{"compound": "the gas-phase reaction SiMe3(OMe) + HF → SiMe3F + MeOH", "method": "ωB97M(2)//PBE0-D3(BJ)", "remark": "not checked against measurements; the barrier from the reactants' complex may be much higher", "single-step enthalpy of the transition state relative to separated reactants at 298 K [kJ mol⁻¹]": 71.4}
{"compound": "cubic CTi", "space_group": "Fm-3m", "system": "Si randomly substituted for Ti, 12% of Ti sites, equivalent to 5.8 per 100 total lattice sites", "method": "r²SCAN on PBEsol geometries", "approximate Ti share of the projected DOS at the Fermi level [%]": 66, "approximate C share of the projected DOS at the Fermi level [%]": 33, "approximate Si share of the projected DOS at the Fermi level [%]": 1}
{"compound": "rutile TiO2 with 1 Ge for Ti in 8 formula units", "system": "(101) film clamped to the lattice of SnO2, space group P1, the ideal rutile cell's axes, single domain at 0 K and fixed strain", "method": "r²SCAN+rVV10 with PBEsol's Born charges and ε∞", "remark": "this method missed its lab check; the cell is polar, so this may be a frozen ferroelectric's response; undoped rutile TiO2 comes out much too soft", "min. principal dielectric constant (static)": 55.3, "intermediate principal static dielectric constant": 61.7, "largest principal component of the total (electronic + ionic) static dielectric tensor": 87.6}
{"compound": "the gas-phase dissociative ionization e⁻ + MoCl5(OMe2) → MoCl5⁺ + Me2O + 2 e⁻", "method": "B2GP-PLYP-D3(BJ)//ωB97X-D3(BJ)", "remark": "not checked against measurements", "thermochemical threshold at 0 K [eV]": 9.60}
{"compound": "SiH on Si-terminated Mo3Si(110)", "method": "r²SCAN+rVV10//rev-vdW-DF2", "remark": "the same calculation in rev-vdW-DF2 missed its lab check; some starts fell apart, so it may be short-lived", "formation energy w.r.t. SiH4(g) + H2(g) [eV]": -0.70}
{"compound": "C", "space_group": "Fd-3m", "system": "B on C's site next to a vacancy of C, charge +1, atom: C with 3 C at 1.53 to 1.56 Å and 1 B at 1.54 Å, 1.5 Å from the defect", "method": "PBEsol ΔSCF on r²SCAN geometries", "remark": "such values missed their lab check", "C 1s core-level shift relative to the perfect crystal [eV]": -0.38}
{"compound": "surface reaction CH3NH_ads → CH3_ads + NH_ads over W(110)", "method": "r²SCAN+rVV10//rev-vdW-DF2", "remark": "not checked against measurements", "surface reaction energy ΔE, each adsorbate in its own cell [eV]": -1.68}
{"compound": "W in place of one Ti atom in the top plane of the Ti(0001) surface", "method": "BEEF-vdW on rescaled rev-vdW-DF2 geometries", "remark": "the same calculation in rev-vdW-DF2 missed its lab check on pure metals; magnetic, but relaxed without spin; reference state: magnetic, but relaxed without spin", "solute segregation energy (zero at the corresponding site 4.5 Å deep, negative where this site is more stable) [eV]": -0.04}
{"compound": "gaseous W(iPr)F5", "system": "name: pentafluoro(isopropyl)tungsten", "method": "r²SCAN-D4//ωB97X-D3(BJ)", "remark": "not checked against measurements", "VIE [eV]": 10.20, "electron affinity (vertical) [eV]": 1.75, "EA (adiabatic) [eV]": 2.35, "vertical detachment energy (VDE) of the anion [eV]": 2.86}
{"compound": "vapor-phase elimination of atomic Cl from SiHCl3 to give SiHCl2", "method": "B2GP-PLYP-D3(BJ)//ωB97X-D3(BJ)", "remark": "not checked against measurements", "BDE at 0 K [eV]": 4.65}
{"compound": "Mn impurity at the (11-22) symmetric tilt boundary with [1-100] tilt axis in hexagonal close-packed Ru", "system": "solute coverage of one atom per 0.95 nm²", "method": "DFT (r2SCAN)", "remark": "this method missed its lab check", "solute segregation energy to the lowest-energy site from a substitutional site in bulk Ru (negative if bound) [eV]": -0.18}
{"compound": "C15 Al2Sc", "space_group": "Fd-3m", "method": "DFT (r2SCAN)", "a [Å]": 7.557, "experimental value": "a = 7.58 Å (Cu2Mg type)"}
{"compound": "amorphous InGaZnO4 with 6.9 OH per nm²", "system": "surface O atom (bonded to H, and to C of the adsorbate; 1.3 Å above the adsorbate-free surface's top heavy atom) beside reacted CO (turned into CHO2 (with OH from the slab, on In and Zn)), coverage 0.86 per nm²", "method": "PBEsol ΔSCF on r²SCAN+rVV10 geometries", "remark": "its lab check passed, but had no case like this; one small patch, and a learned potential made the glass; the surface is metastable, as it has a lower form; other products may be lower", "O 1s core ionization energy (relative to the vacuum level of the surface with no adsorbate, calibrated using one experimental peak) [eV]": 539.04, "O 1s BE shift from the substrate signal [eV]": 4.40}
{"compound": "polar Pca2₁ Hf0.5Zr0.5O2 containing Pb on 3.12% of cation sites together with compensating O-site vacancies on 1.56% of O sites", "system": "zero external stress, one Zr16Hf15PbO63 SQS supercell, one domain, index 1 for the long axis and 3 for the polar axis, pointing along P relative to fluorite", "method": "r²SCAN+rVV10", "remark": "not checked against measurements", "piezoelectric charge constant d33 [pm/V]": -2.2, "piezoelectric charge constant d31 [pm/V]": -2.6, "piezoelectric charge constant d32 [pm/V]": -3.1, "piezoelectric charge constant d15 [pm/V]": -2.7, "piezoelectric charge constant d24 [pm/V]": 7.5, "effective piezoelectric coefficient d33,f of a clamped film along c [pm/V]": -3.92}
{"compound": "SiH2F(a) → SiHF(a) + H(a) on the Si-terminated (10-12) face of TaSi2", "method": "harmonic transition-state theory on rev-vdW-DF2", "remark": "this method missed its lab check on barriers; the surface itself rearranges", "log10(k1/s⁻¹), forward step, T = 200 °C": 11.5, "log10(k1/s⁻¹), forward step, T = 300 °C": 11.7, "log10(k1/s⁻¹), forward step, T = 400 °C": 11.9, "log10 of the reverse rate constant in s⁻¹ at 300 °C, per site at unit coverages": 8.5}
{"compound": "zincblende GeSi", "space_group": "F-43m", "system": "Hf substituting for Ge (HfGe), ordered structure, neutral charge state, off-center Hf, defect concentration 1×10²⁰ cm⁻³", "method": "HSE06 (partly with r²SCAN force constants) + T-matrix and Boltzmann transport", "remark": "the same calculation in r2SCAN missed its lab check; from a small supercell, whose images affect the defect strongly; the real, disordered material conducts heat much less well", "reduction in lattice thermal conductivity at 300 K [%]": 78, "increase in thermal resistivity at 300 K [m K/kW]": 26}
{"compound": "BF3 adsorbed on dried amorphous SiO2, with strained, exposed Si and 1.4 free OH per nm²", "system": "coverage 0.69 per nm², intact", "method": "r²SCAN+rVV10", "remark": "one small patch, and a learned potential made the glass; the surface is metastable, as it has a lower form; at best metastable, as a reacted form is lower in r2SCAN+rVV10", "Q_Bader(adsorbate), net [e]": -0.07, "E_vac(after adsorption) − E_vac(before adsorption) [eV]": 0.86}
{"compound": "ZB InP", "system": "indium–phosphorus divacancy (VIn–VP), charge -1, spin 1/2, about C3v symmetry, nucleus: In with 4 P at 2.55 to 2.58 Å, 4.06 Å from the atom with the most spin, mean of 3 alike", "method": "hybrid DFT (HSE06)", "remark": "this charge is never the stable one; the isotropic part lacks core polarization", "smallest-magnitude principal component of the indium-115 hyperfine interaction [MHz]": 48.9, "¹¹⁵In A-tensor principal component (middle in magnitude) [MHz]": 50.0, "¹¹⁵In HFC tensor principal value of greatest magnitude [MHz]": 60.3}
{"compound": "the gas-phase ion-pair formation e⁻ + SiH3(OPh) → SiH2(OPh)⁺ + H⁻ + e⁻", "method": "ωB97M-V//ωB97X-D3(BJ)", "remark": "not checked against measurements", "thermochemical threshold at 0 K [eV]": 10.12}
{"compound": "amorphous indium gallium zinc oxide with an atomic ratio of In:Ga:Zn = 5:1:6", "system": "O atom (neighbours Ga at 1.87 Å (which has 4 O), Zn at 2.06 Å (4 O), In at 2.16 Å (6 O), In at 2.26 Å (5 O)), pristine structure from quench run 2, 1 eV line broadening, absolute energy scale set by the measured peak of ZnO", "method": "r²SCAN with half a core hole", "remark": "not checked against measurements; a learned potential made the glass", "O K-edge absorption cross section at the 1st of 3 peaks [Mb]": 0.90, "O K-edge XAS peak cross-section (peak 2 of 3) [Mb]": 0.89, "O K-edge XANES peak cross-section (peak 3 of 3) [Mb]": 1.07}
{"compound": "tetragonal AgHf", "space_group": "P4/nmm", "system": "structure optimized with r2SCAN", "method": "hybrid DFT (HSE06)", "(ρ₀λ)_a, constant mean free path [×10⁻¹⁶ Ω m²]": 12.7, "ρλ along the c axis at constant λ [×10⁻¹⁶ Ω m²]": 22.7, "ρλ (constant λ, from direction-averaged σ) [×10⁻¹⁶ Ω m²]": 14.9}
{"compound": "baddeleyite-type HfO2", "system": "hafnium–oxygen divacancy (VHf–VO), charge -1, spin 1/2, on the O site with 3 Hf at a mean 2.08 Å, about C1 symmetry, nucleus: O with 3 Hf at 2.04 to 2.11 Å, 2.55 Å from the atom with the most spin", "method": "r²SCAN on HSE06 geometries", "remark": "this charge is never the stable one", "spin-up minus spin-down electron count in the atom's Voronoi cell [electrons]": 0.021}
{"compound": "gas-phase Br-loss channel [WClBr2]⁺ → [WClBr]⁺ + Br", "method": "ωB97M-V//ωB97X-D3(BJ)", "remark": "not checked against measurements; a ground state's spin is unsure", "0 K dissociation energy [eV]": 3.56}
{"compound": "WCl6* + SiH3* -> WCl5* + SiH3Cl* on Si-terminated tetragonal WSi2 (112)", "method": "RPBE//rev-vdW-DF2", "remark": "this method puts whole depositions too far uphill", "surface reaction energy ΔE, each adsorbate in its own cell [eV]": 0.21}